DFT results

crystal  space group  method  result
Pt₂Pd₃Fe₄  C2/m, monoclinic  r2SCAN with spin–orbit coupling  MAE/V 3.43 MJ/m³; magnetocrystalline anisotropy energy 0.67 meV per magnetic atom; magnetic anisotropy field HK 6.4 T; magnetic hardness parameter √(K/(μ₀M_s²)) 1.55; theoretical limit of the magnetic energy product (BH)_max 358 kJ/m³; spin magnetisation 1.34 T
C₁₆H₁₀Br₂F₄N₆O₂  P1̄, triclinic  r2SCAN+rVV10  C–Br nearest-neighbor distance 1.88 Å
SrHfAs₂O₈  P3̄, trigonal  DFT (r2SCAN)  electric field gradient Vzz at Sr -5.72 ×10²¹ V/m²; EFG asymmetry parameter η at the Sr site 0.00; size of the Sr NMR quadrupolar coupling CQ 42.2 MHz; position of the highest-frequency peak in the strontium NQR spectrum 7.03 MHz; electric field gradient Vzz at Hf -12.6 ×10²¹ V/m²; EFG asymmetry parameter η at the Hf site 0.00
CdMnTeO6  P-31c  r2SCAN+U  energy above the ground-state hull 0.0 meV/atom; crystallographic density Dx 6.05 g/cm3; formation energy per atom including spin-orbit coupling -1.521 eV per atom